First-principles data

ordered In0.25Ga0.75Se0.75S0.25 (P3m1) (uniaxial ε_[1-100] = +4.5%, ε⊥ = 0) was studied in PBE+D3(BJ), where its lowest optical-branch frequency at the BZ center (negative for an imaginary mode) equals 17.23 cm⁻¹.

Within PET-MAD-S 1.6 (machine-learned potential), GaAl2SbAs2 (P3m1) is found to have a lowest optical-branch frequency at the BZ center (negative for an imaginary mode) of 52.20 cm⁻¹.

ordered AlP0.25As0.5Sb0.25 (R3m) (uniaxially strained by +0.5% along [0001]) was studied in PBEsol, where its lowest optical-branch frequency at the BZ center (negative for an imaginary mode) equals 47.46 cm⁻¹.

Within Stillinger-Weber (force field), Zn7S5Se2 (R3m) is found to have a lowest optical-branch frequency at the BZ center (negative for an imaginary mode) of 34.63 cm⁻¹.